UAc₂Ba₃As₆ (C2/m, monoclinic)
functional: r2SCAN+rVV10
mean Bader charge (Ba): 1.32 e
mean Bader charge (Ac): 1.82 e
mean Bader charge (U): 1.77 e
mean Bader charge (As): -1.56 e

CuNi₁₂B₅ (Immm, orthorhombic)
functional: DFT-r2SCAN
mean Bader charge (Ni): 0.08 e
mean Bader charge (Cu): -0.09 e
mean Bader charge (B): -0.17 e

Nb₂CaTl₂O₇ (C2/m, monoclinic)
functional: r2SCAN+rVV10
mean Bader charge (Tl): 0.75 e
mean Bader charge (Ca): 1.66 e
mean Bader charge (Nb): 2.87 e
mean Bader charge (O): -1.27 e

Sc3In (Pmmn)
functional: DFT-r2SCAN
mean Bader charge (Sc): 0.80 e
mean Bader charge (In): -2.39 e

epsilon-nickel nitride
functional: DFT-r2SCAN
mean Bader charge (Ni): 0.38 e
mean Bader charge (N): -1.15 e

ZnFeZr₃ (Fmmm, orthorhombic)
functional: DFT-r2SCAN
mean Bader charge (Zr): 0.98 e
mean Bader charge (Fe): -1.83 e
mean Bader charge (Zn): -1.11 e

FrAuCl3 (I4/mmm)
functional: r2SCAN+rVV10
mean Bader charge (Fr): 0.89 e
mean Bader charge (Au): 0.62 e
mean Bader charge (Cl): -0.51 e

Nb₃FeSe₈S₂ (Pm, monoclinic)
functional: r2SCAN+rVV10
mean Bader charge (Fe): 0.94 e
mean Bader charge (Nb): 1.68 e
mean Bader charge (Se): -0.52 e
mean Bader charge (S): -0.89 e